According to r2SCAN, Y2Mo3O12 [P-421m] has a highest polar longitudinal frequency of 1006 cm-1.

At the r2SCAN and r2SCAN+rVV10 level, TeOF₂ [P2₁, #4] shows a highest polar longitudinal frequency of 819 cm-1.

According to r2SCAN, Mg₂AlVO₆ [R3, #146] has a highest polar longitudinal frequency of 832 cm-1.

At the r2SCAN+U and HSE06 level, Li3MnO4 [Pmn21] shows a highest polar longitudinal frequency of 893 cm-1.

According to r2SCAN and r2SCAN+rVV10, AgGaSnSe4 [I-4] has a highest polar longitudinal frequency of 264 cm-1.

According to r2SCAN, Ag₂CdSiTeS₃ [Cm, #8] has a highest polar longitudinal frequency of 523 cm-1.

According to r2SCAN, AgCuGa₂O₄ [P6̄m2, #187] has a highest polar longitudinal frequency of 758 cm-1.

According to r2SCAN and r2SCAN+rVV10, InGa₂Te₃ [C2/m, #12] has a highest polar longitudinal frequency of 242 cm-1.

According to r2SCAN+rVV10 and PBEsol+U, Ag₂MnGeSe₄ [Pmn2₁, #31] has a highest polar longitudinal frequency of 287 cm-1.

According to r2SCAN, MgTiIrGa [F-43m] has a highest polar longitudinal frequency of 342 cm-1.

According to r2SCAN, CaPdTeO₆ [P3̄1c, #163] has a highest polar longitudinal frequency of 696 cm-1.

According to r2SCAN, DyWB₄ [Pbam, #55] has a highest polar longitudinal frequency of 843 cm-1.